1. α-cristobalite SiO2(101) slab bearing 4.9 single silanols (≡Si-OH) per square nanometer of surface, band of the O-H stretch of weakly hydrogen-bonded OH bonded to Si (the higher in wavenumber of 2 such; one mode per cell) at the reacting site after the step O-Ru(C5H5)* + H2O + H2O → O-Ru(OH)* + CpH + H2O (earlier: RuCp2 binds at O-H and loses Cp as CpH), lateral cell size 1.6 nm²: PBEsol (remark: the product may have lower forms) average length of the bonds undergoing the stretching vibration 0.982 angstrom